Cu-Au-Zn compound Cu2Au2Zn (No. 12) by r2SCAN -> incompressibility 148 GPa
Nb3Fe4B7 (niobium iron boride) (No. 63) by r2SCAN -> incompressibility 273 GPa